Simulation summary

Q: What does LAK with a full core hole on r2SCAN geometries give for an O atom (of a hydroxyl; neighbours In at 2.16 Å (which has 6 O), In at 2.22 Å (5 O), In at 2.46 Å (6 O); H at 0.970 Å; 0.97 Å from the defect) at interstitial H (charge +1; as a hydroxyl; nearest metals In at 2.5 Å, In at 2.6 Å, In at 2.6 Å, In at 2.8 Å and In at 3.1 Å) in non-crystalline In–Ga–Zn oxide with [In]:[Ga]:[Zn] = 10:1:1 (broadening of 1 eV, energy axis shifted so the ZnO peak matches experiment) (remark: not checked against measurements; a learned potential made the glass; includes a lasting rearrangement of the glass)?
A: The O K-edge absorption cross section at the 1st of 3 peaks is 1.51 Mb, the absolute height of the 2nd of 3 peaks in the oxygen K-edge absorption spectrum is 0.84 Mb and the absolute height of the 3rd of 3 oxygen K-edge absorption peaks is 0.81 Mb.

Q: What does r²SCAN give for an In atom (neighbours O at 2.00, 2.03, 2.05 and 2.12 Å; nearest metal Ga at 3.13 Å; 2.39 Å from the defect) at an O vacancy (charge +2; the missing O was bonded to 3 In and 1 Zn; nearest metals Zn at 2.1 Å, In at 2.3 Å, In at 2.4 Å, In at 2.6 Å and Ga at 3.8 Å) in non-crystalline In–Ga–Zn oxide with [In]:[Ga]:[Zn] = 3:1:1 (remark: not checked against measurements; a learned potential made the glass; without the cell's charged background, about 0.2 eV higher per unit of positive charge; with the core hole its sign may differ)?
A: The initial-state In 1s core-level binding energy shift relative to the In average in the defect-free film is 0.83 eV and the initial-state ΔBE(In 1s) vs. the same atom without the defect is 0.66 eV.

Task: estimate the PBEsol on HSE06 geometries result for Hf on Al's site next to Zn on Al's site in wurtzite AlN in P63mc (charge +1, spin 1/2, about Cs symmetry, nucleus: N with 3 Al at 1.85 to 1.88 Å and 1 Zn at 1.96 Å, 3.31 Å from the atom with the most spin, mean of 2 alike).
Answer: a_iso(¹⁴N) 1.66 MHz, axial part b of the ¹⁴N hyperfine interaction (A∥ = a_iso + 2b) 3.34 MHz, CQ(¹⁴N) 1.10 MHz and ∫(ρ↑ − ρ↓) dV over the atom's Voronoi cell 0.066 electrons

Task: estimate the optB88-vdW on rev-vdW-DF2 geometries result for an ordered monolayer of the amine C12H27N (R-NH2 → RNH2*, R = dodecyl) on Re(0001) (clean surface) (coverage 5.08 molecules nm⁻², 1 per surface cell) (remark: not checked against measurements; noisy by about 0.05 eV).
Answer: work function of the bare surface 5.25 eV

Task: estimate the r²SCAN result for a sodium atom occupying an aluminum lattice site in Ru2Al3 in I4/mmm (most favorable crystallographically distinct site).
Answer: net Bader charge of sodium 0.73 e, μ(Na) 0 Bohr magnetons, relaxation volume ΔV_rel 4.7 Å^3, minimum Na-Ru distance 2.65 Å and minimum Na-Al distance 2.69 Å

Q: What does PBE0-D3(BJ) on r2SCAN+rVV10 geometries give for the reaction Zn-O + H2 → Zn-H + H-O of one molecule with one Zn-O bond in amorphous ZnSnO3 (at one 2.06 Å bond picked as typical, with the attacked Zn bonded to 5 O, and the leaving O to 2 Sn and 2 Zn at angles of 104°, 109° and 110° to the bond) (remark: the same calculation in r2SCAN+rVV10 missed its lab check on reaction energies; a learned potential made the glass; the search is unsure in glasses with a metal; reducing the cations instead may be far more favourable; the attacked bond doesn't fully break)?
A: The E(product) − E(empty glass) − E(free molecule) is 1.53 eV.

Task: estimate the r2SCAN with HSE06 band edges result for interstitial Fe in Si2CN4 in Aea2 (with chemical potentials relative to the elements of -0.31 eV for Fe) (remark: a lower state may be missing; the host itself is unstable; the chemical potentials are unsure; an unsure finite-size correction; not checked against measurements).
Answer: formation energy (charge +3, Fermi level at VBM) -1.38 eV, formation energy (charge -3, Fermi level at VBM) 16.69 eV and formation energy (charge -4, Fermi level at VBM) 23.37 eV

Q: What does r2SCAN with a full core hole give for an O atom (neighbours In at 2.03 Å (which has 5 O), In at 2.13 Å (5 O), In at 2.20 Å (6 O); 2.76 Å from the defect) at an O vacancy (charge +2; the missing O was bonded to 1 In and 1 Ga; nearest metals In at 2.3 Å, Zn at 2.9 Å, Ga at 3.1 Å, In at 3.2 Å and In at 3.3 Å) in a-InGaZnO4 obtained at a quenching rate of 3 K ps⁻¹ (broadening of 1 eV, energy axis shifted so the ZnO peak matches experiment) (remark: such values missed their lab check; a learned potential made the glass; includes a lasting rearrangement of the glass)?
A: The oxygen K-edge absorption peak energy (5th of 5 peaks) is 545.8 eV.

Task: estimate the DFT-LDA result for antipolar o-HfO2 (Pbca) with 6.25% Gd cation substitution compensated by 1.56% vacancies on the O sublattice (εxx = εyy = -1% referred to the polar phase's (111) plane, this phase's own lowest-energy orientation, one SQS realization, Hf30Gd2O63) (remark: not checked against measurements).
Answer: total energy relative to the ferroelectric orthorhombic (Pca2_1) film -11.3 meV per formula unit

Q: What does harmonic transition-state theory on rev-vdW-DF2 give for Ti(CH3)Cl3(ads) → Ti(CH2)Cl3(ads) + H(ads) on TiSi2(111) (C54 phase, Si termination, Cl precoverage 10.3 nm⁻²) (1.36 nm² surface supercell) (remark: this method missed its lab check on clean surfaces' barriers; the surface itself rearranges; the layer rearranges into a lower form than its reference; it may split as it lands; the layer has a lower arrangement that the search missed; counts from the reactant's rearranged layer; the top may be too high, as its layer is in a higher form than the reactant's; may include a further rebuilding of the surface; may be too fast, as any rise to the separated fragments isn't counted)?
A: The log10 k_fwd (s⁻¹) at 200 °C is -7.0, the log10 k_fwd (s⁻¹) at 300 °C is -3.8 and the log10 k_fwd (s⁻¹) at 400 °C is -1.6.

Q: What does LAK on r2SCAN geometries give for a Ga atom (bonded to 4 O; 2.64 Å from the defect) at interstitial H (charge +1; as a hydroxyl; nearest metals Ga at 2.4 Å, Ga at 2.4 Å, Ga at 2.6 Å, Ga at 2.9 Å and Ga at 2.9 Å) in amorphous ternary oxide containing gallium and zinc in a mole ratio of 2 to 1 (remark: such values missed their lab check; a learned potential made the glass; includes a lasting rearrangement of the glass)?
A: The gallium-71 quadrupolar coupling C_Q is 13.2 MHz.

Task: estimate the transition-state theory on HSE06-D3(BJ)//r2SCAN+rVV10 with a ωB97M-V cluster correction result for the reaction AsH3(g) → AsH2* + H* (dissociative adsorption; AsH2 goes to the Ge atom and H to the Sn atom) at the two atoms of one dimer (bare Ge and bare Sn) on otherwise hydrogen-covered germanium (001)-(2×1) surface (surface cell area 2.56 nm²) (remark: r2SCAN+rVV10 missed its lab check on barriers; a lower path may exist).
Answer: log rate (base 10, s⁻¹ per free site) with the gas at 1 Torr as the initial state, at 300 °C -0.7, log rate (base 10, s⁻¹ per free site) with the gas at 1 Torr as the initial state, at 400 °C -0.2, log rate (base 10, s⁻¹ per free site) with the gas at 1 Torr as the initial state, at 500 °C 0.1, log10 of the rate constant in s⁻¹ from the adsorbed state at 300 °C 2.7, log10 of the rate constant in s⁻¹ from the adsorbed state at 400 °C 4.1 and log10 of the rate constant in s⁻¹ from the adsorbed state at 500 °C 5.2

Task: estimate the r2SCAN on r2SCAN+rVV10 geometries result for antimony-doped 2H-MoTe2 (P63/mmc) at a doping level of 5.4×10²⁰ atoms/cm³ (2.08% Te-site substitution) (bulk layered material, ordered neutral dopants, lattice constants fixed at pristine r2SCAN+rVV10 values, SOC neglected) (remark: not checked against measurements; the sampled k-points may miss some valleys).
Answer: VBM position above EF in the charged, jellium-compensated undoped cell with the same hole count 0.138 eV

Task: estimate the rev-vdW-DF2 result for a bilayer of SnSSe (Se-Sn-S from the bottom) on GaSe sliding from AbbA BcA to AbbA CaB stacking (sites lettered from the bottom, anions in capitals, strained to a common lattice) (remark: not checked against measurements).
Answer: in-plane lattice constant 3.771 Å, change in the electrostatic potential step (top vacuum minus bottom vacuum) 67.1 mV and switchable 2D polarization (half the absolute change in out-of-plane dipole moment per unit area) 0.297 pC/m

Task: estimate the rev-vdW-DF2 on r2SCAN+rVV10 geometries result for the reaction Al-O + HCl → Al-Cl + H-O of one molecule with one Al-O bond in amorphous Zr2Al2O7 (lowest found in a search over such bonds) (remark: the same calculation in r2SCAN+rVV10 missed its lab check on reaction energies; a learned potential made the glass; the search is unsure in glasses with a metal; the attacked bond doesn't fully break).
Answer: E(product) − E(empty glass) − E(free molecule) 0.15 eV

Q: What does DFT-LDA give for HfO2 (polar orthorhombic, No. 29) doped with Sr and Mo on 6.25% and 6.25% of the cation sites respectively (at zero stress, single quasirandom Hf28Sr2Mo2O64 supercell without domain walls, tensor axes: 1 long axis, 3 along P (P = 0 in fluorite)) (remark: not checked against measurements)?
A: The piezoelectric coefficient e33 is -1.71 C m⁻², the piezoelectric coefficient e31 is -1.74 C m⁻², the piezoelectric coefficient e32 is -1.49 C m⁻², the piezoelectric coefficient e15 is -0.17 C m⁻² and the piezoelectric coefficient e24 is 0.79 C m⁻².

Task: estimate the r2SCAN+rVV10 result for t-phase Hf0.75Zr0.25O2 (P42/nmc) with 6.25% Ba (cation-site basis) and 3.12% compensating O vacancies (O-site basis) (no applied stress, one SQS realization with cell contents Hf23Zr7Ba2O62) (remark: not checked against measurements; the tetragonal cell is distorted, and is tetragonal only on average).
Answer: bulk modulus K (VRH) 205 GPa and shear modulus (Voigt–Reuss–Hill average) 78 GPa

Q: What does r²SCAN give for interstitial calcium diffusion in sinoite (disilicon dinitride oxide) (path: the lowest for long-range travel along one line, charge +2) (remark: not checked against measurements)?
A: The lowest principal component of the activation elastic dipole tensor, transition state minus the orientation average of the ground state (positive if the crystal expands) is -3.4 eV, the intermediate principal component of the activation elastic dipole, saddle point minus orientation-averaged ground state (positive if it expands the crystal) is -0.9 eV and the largest principal value of the saddle-point elastic dipole tensor relative to the orientationally averaged ground-state dipole tensor (positive for lattice expansion) is 10.0 eV.

Q: What does r2SCAN+rVV10 give for the etch step (*N)2(*NH)Sn(NH2) + HF(g) → (*N)2(*NH)SnF + NH3(g) (HF replacing NH2; Sn in place of the reacting Si atom) on β-Si3N4(0001) slab capped with 6.0 NH2/nm² and 6.0 NH/nm² (1.50 nm² supercell)?
A: The zero-point energy term ΔZPE in the reaction barrier from the adsorbed state is 0.01 eV, the ZPE correction to ETS (referenced to the separated reactants) is 0.09 eV, the zero-point vibrational energy (ZPVE) correction to the pre-reaction adsorption energy is 0.08 eV and the change in zero-point energy from isolated reactants to isolated products is 0.03 eV.

Q: What does HSE06 on r2SCAN geometries give for an O atom (bonded to 2 In and 2 Ga; 2.79 Å from the defect) at an O vacancy with one H 3.2 Å away (charge -1; as H on metal; the missing O was bonded to 1 In and 2 Ga; the metals nearest to the vacant site are In at 1.7 Å, Ga at 1.7 Å, Ga at 2.2 Å, Ga at 2.6 Å and Ga at 3.5 Å) in amorphous ternary oxide containing indium and gallium in a mole ratio of 1 to 1 (remark: such values missed their lab check; a learned potential made the glass; metals trap two of the electrons, and in HSE06 such forms are almost never as stable as charge +1; includes a lasting rearrangement of the glass)?
A: The nuclear quadrupole coupling constant C_Q of ¹⁷O is -2.78 MHz.

Task: estimate the r2SCAN+rVV10 result for W(NtBu)2(NMe2)2 adsorbed on 4H-SiC(0001), with one H on each top Si atom (non-dissociative adsorption, θ = 0.64 nm⁻²).
Answer: nearest nonbonded approach of adsorbate H to surface H 2.35 Å

Task: estimate the HISS result for extra Na atom at an interstitial site near the amorphous HfO2/amorphous In3GaZn2O8 interface (0.5 Å into the amorphous In3GaZn2O8 from interface 2, bonded to 5 O + 1 Zn at charge +1) (remark: one site in one model; shallow levels aren't counted; includes a wider rearrangement of the stack).
Answer: stable charge state across the a-In3GaZn2O8 band gap 1 e

Q: What does r2SCAN on HSE06 geometries give for a bismuth atom occupying an aluminum lattice site in sapphire (aluminum oxide) (charge +1, spin 1/2, about C3 symmetry, nucleus: Al with 6 O at 1.84 to 1.98 Å, 3.23 Å from the atom with the most spin, mean of 3 alike) (remark: the isotropic part lacks core polarization)?
A: The ²⁷Al Fermi contact coupling A_iso is -4.83 MHz and the axial part b of the aluminum-27 hyperfine interaction (A∥ = A_iso + 2b) is 0.39 MHz.

Task: estimate the LAK ΔSCF on r2SCAN geometries result for a Zn atom (neighbours O at 1.89, 1.97, 2.01 and 2.02 Å; nearest metal Zn at 2.80 Å; 3.1 Å from the defect) at interstitial H (charge +1; as a hydroxyl; nearest metals Ga at 2.4 Å, Zn at 2.4 Å, Zn at 2.5 Å, Zn at 2.9 Å and Zn at 3.0 Å) in amorphous ternary oxide containing gallium and zinc in a mole ratio of 1 to 2 (remark: not checked against measurements; a learned potential made the glass; includes a lasting rearrangement of the glass; without the cell's charged background, about 0.2 eV higher per unit of positive charge).
Answer: Zn 2p XPS binding energy shift vs. the mean over Zn atoms in the defect-free film 0.00 eV